Calculated properties

compound, space group, system, theory, product of resistivity and electron mean free path along the c direction [10⁻¹⁶ Ω m²]
CaPd3Au2, P6/mmm, -, DFT (r2SCAN), 12.02
CuZnCa, P4/nmm, -, DFT (r2SCAN), 24.98
Rh2RuLaB, P4/mmm, at the lattice parameters of ScRuRh2B, DFT-PBEsol, 8.168
Cu2In, R3m, on the lattice of Ag2In, r2SCAN+D3(BJ)-ATM, 10.25
AlZnPdRh, P4mm, -, DFT (r2SCAN), 20.50
LaMgGa2Al, I-4m2, -, DFT (r2SCAN), 12.27
PdAg, P4/mmm, 3:3 superlattice, r2SCAN+rVV10, 14.62
SnAl4Sb, P4/mmm, -, DFT-PBEsol, 6.755